Computed values

1. O_i near the a-HfO2/a-SiO2 interface, located 1.3 Å inside the amorphous HfO2 layer from interface 1, coordinated by 3 Hf at charge +1 and by 1 Hf + 1 Si at charge -2: HSE (remark: one site in one model; the glass itself may hold the carrier; the defect moves or rebonds away from this site; this method missed its lab check) optical (vertical) transition level ε_opt(+1→0) with respect to the valence band maximum of amorphous HfO2 1.99 eV, lattice relaxation energy following the vertical +1 → 0 transition 1.66 eV, ΔQ = (Σ m_i ΔR_i²)^½ between charge states +1 and 0 6.4 amu^½ Å